Computed values

2H-tin disulfide [P-3m1], shear strain of +2.25% between the [1-100] and [0001] directions
functional: r²SCAN+rVV10
E_strain: 0.311 meV atom⁻¹
shearing stress: 0.189 GPa